DFT results

[PBEsol] gamma-TeO2 in P212121, Co substituting for Te, 1 in 8: net spin magnetisation per cell = 5.001 Bohr magnetons, maximum site-projected spin moment = 2.912 Bohr magnetons
[HSE06] BaCrS₂ in P4/nmm, (100) facet, 4.5-Å-thick slab: maximum site-projected spin moment = 3.454 Bohr magnetons
[HISS] perovskite YGaO₃: calculated lowest direct band-gap energy E_dir = 6.889 eV
[DD-RSH-CAM] YInO3 in P63cm, Ta substituting for Y (site 2 of 2), 1 in 6 (remark: doubtful: the k-mesh, or the interpolation on it, may be too coarse): net spin magnetisation per cell = 0.500 Bohr magnetons, maximum site-projected spin moment = 0.084 Bohr magnetons